Within transition-state theory on r2SCAN+rVV10, bis(ethylcyclopentadienyl)ruthenium adsorbed on a full inhibitor layer of hexafluoroacetylacetone (enol) (bound by Hhfac → C5HO2F6* + ½ H2; 2.7 per nm²) on bare Cu(111) (1.48 nm² cell) (remark: not checked against measurements; the inhibitors move aside, over an unknown barrier; with estimated vibrations) is found to have a molecular desorption activation energy from the local Arrhenius slope at 250 °C of 0.59 eV, a log10 of the pre-exponential for desorption of the adsorbed molecule without reaction, in s⁻¹, at 250 °C of 18.2, a base-10 logarithm of the rate constant for desorption of the intact molecule in s⁻¹ at 150 °C of 11.2 and a base-10 logarithm of the rate constant for desorption of the intact molecule in s⁻¹ at 250 °C of 12.6. Within transition-state theory on rev-vdW-DF2//r2SCAN+rVV10, tris(acetylacetonato)ruthenium adsorbed on a full inhibitor layer of bis(dimethylamino)dimethylsilane (bound by SiMe2(NMe2)2 + H* → SiC4H12N* + C2H7N; 2.1 per nm²) on a-SiO₂ (4.1 OH/nm²) (1.45 nm² cell) (remark: not checked against measurements; crowded by its periodic images; one patch of a glass that a learned potential made; the slab has a lower form; with estimated vibrations) is found to have a molecular desorption activation energy from the local Arrhenius slope at 250 °C of 0.71 eV, a base-10 logarithm of the rate constant for desorption of the intact molecule in s⁻¹ at 150 °C of 10.8 and a base-10 logarithm of the rate constant for desorption of the intact molecule in s⁻¹ at 250 °C of 12.4. Tris(dimethylamino)silane adsorbed on bare W(110) (1.13 nm² cell) was studied in transition-state theory on r2SCAN+rVV10, where its molecular desorption activation energy from the local Arrhenius slope at 250 °C equals 2.23 eV, its log10 of the pre-exponential for desorption of the adsorbed molecule without reaction, in s⁻¹, at 250 °C equals 21.7, its base-10 logarithm of the rate constant for desorption of the intact molecule in s⁻¹ at 150 °C equals -4.9, its base-10 logarithm of the rate constant for desorption of the intact molecule in s⁻¹ at 250 °C equals 0.2, its base-10 logarithm of the rate constant for desorption of the intact molecule in s⁻¹ at 350 °C equals 3.6 and its base-10 logarithm of the rate constant for desorption of the intact molecule in s⁻¹ at 450 °C equals 6.1. Within transition-state theory on optB88-vdW//r2SCAN+rVV10, H2 adsorbed on β-Si3N4(0001) with 6.0 OH and 6.0 NH per nm², carrying the product of Ru(dmbd)(CO)3 → Ru(dmbd)(CO)2* + CO (1.50 nm² cell) (remark: not checked against measurements; the slab has a lower form) is found to have a molecular desorption activation energy from the local Arrhenius slope at 250 °C of 0.02 eV, a base-10 logarithm of the rate constant for desorption of the intact molecule in s⁻¹ at 150 °C of 12.5, a base-10 logarithm of the rate constant for desorption of the intact molecule in s⁻¹ at 250 °C of 12.6, a base-10 logarithm of the rate constant for desorption of the intact molecule in s⁻¹ at 350 °C of 12.6 and a base-10 logarithm of the rate constant for desorption of the intact molecule in s⁻¹ at 450 °C of 12.6. (cyclopentadienyl)trimethoxohafnium adsorbed on a full inhibitor layer of bis(dimethylamino)dimethylsilane (bound by SiMe2(NMe2)2 + H* → SiC4H12N* + C2H7N; 1.7 per nm²), less one molecule per cell, on a-HfO₂ (6.7 OH/nm²) (1.19 nm² cell) was studied in transition-state theory on ωB97M-V//r2SCAN+rVV10 (remark: not checked against measurements; one patch of a glass that a learned potential made; with estimated vibrations), where its molecular desorption activation energy from the local Arrhenius slope at 250 °C equals 2.18 eV, its base-10 logarithm of the rate constant for desorption of the intact molecule in s⁻¹ at 150 °C equals -1.8, its base-10 logarithm of the rate constant for desorption of the intact molecule in s⁻¹ at 250 °C equals 3.2 and its base-10 logarithm of the rate constant for desorption of the intact molecule in s⁻¹ at 350 °C equals 6.5. Trimethylaluminium adsorbed on a full inhibitor layer of acetic acid (bound by AcOH + OH* → C2H3O2* + H2O; 5.4 per nm²), less one molecule per cell, on a-Al₂O₃ (7.2 OH/nm²) (1.11 nm² cell) was studied in transition-state theory on rev-vdW-DF2//r2SCAN+rVV10 (remark: not checked against measurements; one patch of a glass that a learned potential made; the reference layer relaxed to a lower form; the slab has a lower form; with estimated vibrations), where its molecular desorption activation energy from the local Arrhenius slope at 250 °C equals 1.22 eV, its base-10 logarithm of the rate constant for desorption of the intact molecule in s⁻¹ at 150 °C equals 4.8, its base-10 logarithm of the rate constant for desorption of the intact molecule in s⁻¹ at 250 °C equals 7.6 and its base-10 logarithm of the rate constant for desorption of the intact molecule in s⁻¹ at 350 °C equals 9.5. Within transition-state theory on rev-vdW-DF2//r2SCAN+rVV10, methoxo(methyl)bis(methylcyclopentadienyl)hafnium adsorbed on a full inhibitor layer of acetylacetone (enol) (bound by Hacac → C5H7O2* + ½ H2; 2.5 per nm²) on bare (0001) face of ruthenium (1.57 nm² cell) (remark: not checked against measurements; with estimated vibrations) is found to have a molecular desorption activation energy from the local Arrhenius slope at 250 °C of 0.75 eV, a base-10 logarithm of the rate constant for desorption of the intact molecule in s⁻¹ at 150 °C of 9.8, a base-10 logarithm of the rate constant for desorption of the intact molecule in s⁻¹ at 250 °C of 11.5 and a base-10 logarithm of the rate constant for desorption of the intact molecule in s⁻¹ at 350 °C of 12.7. Within transition-state theory on r2SCAN+rVV10, MoOCl4 adsorbed on a full inhibitor layer of butanal (bound by butanal → C4H7O* + ½ H2; 5.9 per nm²), less one molecule per cell, on bare Mo(110) (1.54 nm² cell) (remark: not checked against measurements; it binds more strongly between the inhibitors; the adsorbed precursor is ionized, so this holds only at about one per cell; with estimated vibrations) is found to have a molecular desorption activation energy from the local Arrhenius slope at 400 °C of 1.79 eV, a log10 of the pre-exponential for desorption of the adsorbed molecule without reaction, in s⁻¹, at 400 °C of 16.6, a base-10 logarithm of the rate constant for desorption of the intact molecule in s⁻¹ at 250 °C of -0.7, a base-10 logarithm of the rate constant for desorption of the intact molecule in s⁻¹ at 400 °C of 3.2 and a base-10 logarithm of the rate constant for desorption of the intact molecule in s⁻¹ at 550 °C of 5.6.